First-principles data

We ran r2SCAN+DMFT at 600 K with a fixed double counting on manganese cobalt germanide (Mn6Co5Ge) (space group Pmmm) (double counting: fixed, bands: r2scan, kelvin: 600) and found that its change in resistivity ρ on lowering the assumed scattering rate from Γ to Γ/10 is 2 %, its thermoelectric power factor S²σ of the paramagnetic phase at 600 K from DMFT is 0.3 μW/(cm K²) and its electronic contribution to the thermal conductivity of the paramagnetic phase at 600 K (DMFT) is 10.1 W m⁻¹ K⁻¹.
When Heusler Co2VGa is calculated with r2SCAN+DMFT at 600 K with a fixed double counting, the change in resistivity ρ on lowering the assumed scattering rate from Γ to Γ/10 is 30 % and the electronic contribution to the thermal conductivity of the paramagnetic phase at 600 K (DMFT) is 9.1 W m⁻¹ K⁻¹.
When iron gallium boride (Fe10GaB3) (space group Fm-3m) is calculated with r2SCAN+DMFT at 600 K with a fixed double counting, the change in resistivity ρ on lowering the assumed scattering rate from Γ to Γ/10 is 8 % and the electronic contribution to the thermal conductivity of the paramagnetic phase at 600 K (DMFT) is 14.9 W m⁻¹ K⁻¹.
When TaMn3 intermetallic (space group P3m1) is calculated with r2SCAN+DMFT at 600 K with a fixed double counting, the change in resistivity ρ on lowering the assumed scattering rate from Γ to Γ/10 is 14 %, the thermoelectric power factor S²σ of the paramagnetic phase at 600 K from DMFT is 0.2 μW/(cm K²) and the electronic contribution to the thermal conductivity of the paramagnetic phase at 600 K (DMFT) is 13.3 W m⁻¹ K⁻¹.